We ran r2SCAN+D4 on 1T-TiSeS (P3m1) and found that its formation energy is -1.4 eV/atom.

We ran RPBE on a (0001) slab of Na2MgSn (P6_3/mmc) and found that its adsorption energy of N by RPBE is 1.62 eV.

When ScNiB4 (Pbam) is calculated with DFT (r2SCAN), the theoretical band gap is 0.0 eV.

When LiZrGa2 (P4/mmm) is calculated with DFT (r2SCAN), the volume is 17 Å³/atom.